First-principles data

Calculations on Fe2ScTiO6 in R3 with r²SCAN+U yield a site moments (Ti) of 0.04 μB.
Calculations on Li2CaMnCl6 in R3 with r²SCAN+U yield a site moments (Mn) of 4.51 μB.
Calculations on Ni2Pd2Pt in Immm with DFT (r2SCAN) yield a site moments (Ni) of 0.98 μB, a site moments (Pd) of 0.30 μB and a site moments (Pt) of 0.44 μB.
Calculations on V3CrRh in C2/m with DFT (r2SCAN) yield a site moments (Cr) of 1.47 μB.